First-principles data

MgPd4Zn3 [P4/mmm], Pb substituting for Mg, 25% Pb / hybrid DFT (HSE06) / density of states within about 0.4 eV of the Fermi level: 0.214 states/eV per atom
Hf2TiS4Se2 [C2/m] / GW (G0W0@r2SCAN) / calculated band gap: 1.21 eV